DFT results

crystal; symmetry; case; theory; result
YAg3P2S8; C2/c; (100) surface, ending in S over Ag, S and S; r²SCAN; outer atoms move out from slab middle (S) 0.03 Å
CsSeCN; Pnma; (010) surface, ending in CsSeCN over CsSeCN; r²SCAN+rVV10; "outer atoms move out from slab middle (Cs) -0.05 Å; outer atoms move out from slab middle (C) 0.05 Å; outer atoms move out from slab middle (N) 0.04 Å; outer atoms move out from slab middle (Se) 0.04 Å"
AlAu2U; Pnma, No. 62; (100) surface, terminated by 2 Au, with Al beneath; r²SCAN; outer atoms move out from slab middle (Au) -0.18 Å
BaAl4O7; Pmn21; (010) surface, ending in 2 O over BaAl2; r²SCAN; outer atoms move out from slab middle (O) -0.07 Å
Ba10Cu5O17; P-1; (010) surface, ending in half a plane of Cu over O, Ba and O; r²SCAN; outer atoms move out from slab middle (Cu) -0.61 Å
CuIrO4; Cmmm, No. 65; (110) surface, terminated by a half-occupied layer of Cu, with O beneath; r²SCAN; outer atoms move out from slab middle (Cu) -0.47 Å
GeO8P2Pb; C2/c, No. 15; (111) surface, terminated by 2 O, with Pb beneath; r²SCAN; outer atoms move out from slab middle (O) -0.02 Å
In2Pt3; P63/mmc, No. 194; (0001) surface, In-terminated, with 3 Pt beneath; r²SCAN; outer atoms move out from slab middle (In) 0.09 Å